DFT results

When a (100)-oriented tetragonal CoAlGe surface (P4/nmm) (9.7 Å thick film) is calculated with LDA (remark: doubtful: the differences between the cells may be largely numerical noise or rounding), the E_vac − EF is 4.79 eV.
When silicon on the antimony site in monoclinic SrAuSbTe₃ (P2₁/m) (1/4 substitution) is calculated with PBEsol, the cell parameter a is 8.813 Å, the b is 4.323 Å, the c is 9.587 Å, the average of the 6 shortest interatomic distances from the doping site is 2.898 Å and the relative variation of the volume per atom is -1.426 %.
We ran HISS on a (100)-oriented tetragonal Rb₂NaMnF₆ surface (I4/mmm) (8.8 Å thick film) (remark: doubtful: it includes the strain energy of another functional's geometry) and found that its surface energy per unit area is 0.40 J/m2.
When monoclinic PtPdNi₃ (C2/m) is calculated with optB86b-vdW, the density of electronic states g(E) within roughly 0.4 eV on either side of the Fermi level is 1.505 states/eV per atom, the DOS spin polarization near EF is -51.95 % and the largest local spin magnetic moment μ_spin is 0.771 Bohr magnetons.
When phosphorus on the magnesium site in antifluorite magnesium germanide (1/16 substitution) is calculated with PBEsol+SOC (remark: doubtful), the net μ_spin per cell is 0.326 Bohr magnetons, the largest local spin magnetic moment μ_spin is 0.060 Bohr magnetons and the largest single-atom μ_orb (magnitude) is 0.004 Bohr magnetons.
We ran PBEsol on Co8Li3ZnGe4 (I4/mmm) and found that its average volume per atom is 11.1 Å^3/atom.
We ran r2SCAN on a (100)-oriented orthorhombic Mg₂ScSn₃ surface (Cmmm) (9.0 Å thick film) and found that its average nearest-neighbour interatomic distance is 3.079 Å, its slab thickness between the outermost nuclei is 7.014 Å and its shortest interatomic distance d_min is 2.924 Å.
We ran PBEsol on Sb substituting for P in CsVP2S7 (C2) (1 in 6) and found that its ΔE_sub is 0.71 eV.
We ran GAM on W substituting for Fe in L12 Fe3Ga (Pm-3m) (1 in 24) and found that its density of electronic states g(E) within roughly 0.4 eV on either side of the Fermi level is 0.672 states/eV per atom, its DOS spin polarization near EF is -38.41 %, its net μ_spin per cell is 56.18 Bohr magnetons and its largest local spin magnetic moment μ_spin is 2.631 Bohr magnetons.
We ran mBEEF on tetragonal YGa₆ (P4/nbm) and found that its density of electronic states g(E) within roughly 0.4 eV on either side of the Fermi level is 0.167 states/eV per atom.
We ran GFN1-xTB (tight binding) on trigonal W₃SnS₇Se (P3m1) (remark: doubtful: it relaxed to a cell whose proportions differ from the given one's by over 8%) and found that its density of electronic states g(E) within roughly 0.4 eV on either side of the Fermi level is 0.052 states/eV per atom.
We ran r²SCAN+D3(BJ) on a two-dimensional crystal of monoclinic InGaSSe (Cm) (layer count 3) and found that its average nearest-neighbour interatomic distance is 2.425 Å, its thickness t measured between outermost atomic centres is 12.74 Å and its average spacing between neighboring layers is 4.838 Å.
When orthorhombic SrMgGe₃ (Cmcm) is calculated with optB88-vdW, the density of electronic states g(E) within roughly 0.2 eV on either side of the Fermi level is 0.320 states/eV per atom.
When a (100)-oriented orthorhombic Mg₂ZnO₃ surface (Cmc2₁) (9.8 Å thick film) is calculated with HSEsol, the calculated band-gap energy is 4.05 eV.
We ran WC on bromine on the selenium site (site 1 of 2) in monoclinic Li₂BaSiSSe₃ (Cm) (1/12 substitution) and found that its net μ_spin per cell is 1 Bohr magnetons and its largest local spin magnetic moment μ_spin is 0.432 Bohr magnetons.
We ran r²SCAN+SOC on the (110) surface of Pd3CuGa2 (P4/mmm) (6.6 Å film) (remark: doubtful) and found that its density of electronic states g(E) within roughly 0.2 eV on either side of the Fermi level is 0.234 states/eV per atom.
When a (100)-oriented tetragonal Rh₂In₂Sn surface (P4/mbm) (3.5 Å thick film) is calculated with rev-vdW-DF2 (remark: doubtful: it includes the strain energy of another functional's geometry), the surface energy per unit area is 1.26 J/m2.
We ran r²SCAN+rVV10 on sulfur on the oxygen site (site 1 of 2) in rhombohedral CaZn₂TeO₆ (R3) (1/24 substitution) (remark: doubtful: it includes the strain energy of another functional's geometry) and found that its ΔE_sub is 2.81 eV.
When a neutral In-on-Sb antisite in In3AlAs3Sb (Pm) (32-atom cell, from the pure elements) is calculated with r2SCAN, the E_f is 1.60 eV.
We ran MACE-MPA-0 (machine-learned potential) on Nb6Ta3Mo2Ti (Immm) and found that its average volume per atom is 17.6 Å^3/atom.
We ran HSE03 on a (110)-oriented tetragonal CoPt₂ surface (I4/mmm) (5.7 Å thick film) and found that its E_vac − EF is 5.12 eV.
We ran PBEsol on a (110)-oriented tetragonal Pt₅Pd₃ surface (P4/mmm) (9.8 Å thick film) and found that its surface energy per unit area is 2.17 J/m2.
When hexagonal CaIn₂ (P6₃/mmc) is calculated with PBEsol, the density of electronic states g(E) within roughly 0.4 eV on either side of the Fermi level is 0.189 states/eV per atom.
When a two-dimensional crystal of orthorhombic AuInTe₂ (Pccm) (layer count 2) is calculated with rVV10, the E_vac − E_VBM is 5.40 eV.